Calculated properties

compound & space group & functional & energy of mixing from Rb3LuCl6 and Rb3LuBr6 in the R-3 structure [meV/atom] \\
\hline
LuRb3Br4Cl2 & P-1 & DFT-HSE06 & -5.581 \\